Computed values

Calculations on CoNiGeSi in No. 26 ((100)-plane biaxial strain: -2.25%) with PET-OMAD-S (machine-learned potential) yield an average volume per atom of 12.2 Å^3/atom.
Calculations on Ti5TaC4 in P3m1 with PBE yield a N(E) within ~0.2 eV of EF of 0.525 states/eV per atom, an electron spin polarization in an energy window around EF of 17.38 % and a highest spin moment of any atom of 0.199 μ_B.
With LDA, we obtain for Ni₆HgSn in No. 166 (remark: doubtful) a N(E) within ~0.2 eV of EF of 0.823 states/eV per atom.
Calculations on Pb4S2SeTe in Pm (+2.25% biaxial strain in the (100) plane) with rev-vdW-DF2 yield a unit-cell edge length a of 4.296 angstrom, a b of 4.454 angstrom, a c-axis length of 12.68 angstrom, a crystal density of 7.527 g/cm³, a mean nearest-neighbour distance of 2.921 angstrom and a shortest S–neighbor distance in the first coordination shell of 2.818 angstrom.
With LDA, we obtain for Ga₄C in No. 215 an average volume per atom of 15.1 Å^3/atom.
Calculations on Ta₃CB₂ in No. 38 with PBEsol yield a N(E) within ~0.4 eV of EF of 0.399 states/eV per atom.
Calculations on Ge₃Si in No. 12 (uniaxial strain ∥ [001]: +3%) with r2SCAN yield an average volume per atom of 22.5 Å^3/atom.
Calculations on Pb₂TiHfO₆ in No. 25 with MACE-MPA-0 (machine-learned potential) yield a lowest optical phonon frequency at Γ (imaginary shown as negative) of -48.25 cm^-1.